Task: estimate the HSE06 on r2SCAN geometries result for an O atom (bonded to 2 In, 1 Ga and 1 Zn; 2.74 Å from the defect) at an O vacancy holding one H (charge +1; as H on metal; the missing O was bonded to 1 In and 3 Zn; nearest metals Zn at 1.9 Å, In at 1.9 Å, Zn at 2.0 Å, Zn at 3.1 Å and Zn at 3.2 Å) in InGaZnO₄ (amorphous, low density, 4.75 g/cm³) (remark: such values missed their lab check; a learned potential made the glass).
Answer: quadrupole coupling C_Q of ¹⁷O 3.66 MHz